Q: What does PBEsol + Landauer transport give for Ti at the Σ13 (510)[001] symmetric tilt grain boundary in bcc Mo (substituting for Mo, 3.95 solute atoms per nm²) (remark: the same calculation in r2SCAN missed its lab check on pure metals' clean boundaries; may not be converged)?
A: The impurity-induced excess boundary resistance (resistance × area) is 0.091 fΩ m², the RA is 0.651 fΩ m², the average reflection probability R is 45.3 % and the ballistic Landauer conductance per unit area is 0.6959 ×10¹⁵ S/m².

Task: estimate the PBEsol + Landauer transport result for Sc at the (10-11)[1-210] symmetric tilt grain boundary in hcp Ru (substituting for Ru, 1.52 solute atoms per nm²) (remark: the same calculation in r2SCAN missed its lab check on pure metals' clean boundaries; may not be converged).
Answer: impurity-induced excess boundary resistance (resistance × area) 0.153 fΩ m², RA 0.436 fΩ m², average reflection probability R 41.4 % and ballistic Landauer conductance per unit area 0.9480 ×10¹⁵ S/m²

Q: What does LAK + Landauer transport give for Cl substituting for Ni at the (011) twin boundary in MnP-type NiSi (3.01 solute atoms per nm²) (remark: the same calculation in r2SCAN missed its lab check on pure metals' clean boundaries; may not be converged)?
A: The impurity-induced excess boundary resistance (resistance × area) is 0.76 fΩ m², the RA is 2.65 fΩ m², the average reflection probability R is 59.7 % and the ballistic Landauer conductance per unit area is 0.2253 ×10¹⁵ S/m².

Task: estimate the PBEsol + Landauer transport result for RuAl (CsCl structure) Σ3 (111)[1-10] STGB containing interstitial N (3.24 solute atoms per nm²) (remark: the same calculation in r2SCAN missed its lab check on pure metals' clean boundaries; the solute hardly binds there; the solute's site lies off the boundary plane; the functionals differ widely on the added resistance; may not be converged).
Answer: impurity-induced excess boundary resistance (resistance × area) -0.21 fΩ m², RA 1.29 fΩ m², average reflection probability R 64.1 % and ballistic Landauer conductance per unit area 0.4978 ×10¹⁵ S/m²

Task: estimate the LAK + Landauer transport result for Ta solute at the Σ9 (221)[1-10] STGB in fcc Cu (substituting for Cu, 5.21 solute atoms per nm²) (remark: the same calculation in r2SCAN missed its lab check on pure metals' clean boundaries; the solute changed the boundary's structure; may not be converged).
Answer: impurity-induced excess boundary resistance (resistance × area) 0.452 fΩ m², RA 0.707 fΩ m², average reflection probability R 44.6 % and ballistic Landauer conductance per unit area 0.6312 ×10¹⁵ S/m²

Task: estimate the LAK + Landauer transport result for Mo at the Σ5 (210)[001] symmetric tilt grain boundary in fcc Rh (substituting for Rh, 6.19 solute atoms per nm²) (remark: the same calculation in r2SCAN missed its lab check on pure metals' clean boundaries; may not be converged).
Answer: impurity-induced excess boundary resistance (resistance × area) 0.355 fΩ m², RA 0.656 fΩ m², average reflection probability R 60.9 % and ballistic Landauer conductance per unit area 0.9283 ×10¹⁵ S/m²

Q: What does r2SCAN + Landauer transport give for Co on the Si site at the Σ11 (113)[1-10] symmetric tilt grain boundary of fluorite-structured CoSi$_{2}$ (2.13 solute atoms per nm²) (remark: this method missed its lab check on pure metals' clean boundaries; what a magnetic solute adds depends strongly on the functional; the functionals differ on the solute's moment; may not be converged)?
A: The impurity-induced excess boundary resistance (resistance × area) is -0.45 fΩ m², the RA is 1.54 fΩ m², the average reflection probability R is 55.2 % and the ballistic Landauer conductance per unit area is 0.3593 ×10¹⁵ S/m².

Q: What does PBEsol + Landauer transport give for Cu substituting for Al at the asymmetric 31° grain boundary (-5 -3 4)/(-3 2 1) in θ-CuAl2 (lowest arrangement found, 1.81 antisite atoms per nm²) (remark: the same calculation in r2SCAN missed its lab check on pure metals' clean boundaries; includes any change in the boundary's own structure)?
A: The impurity-induced excess boundary resistance (resistance × area) is 0.053 fΩ m².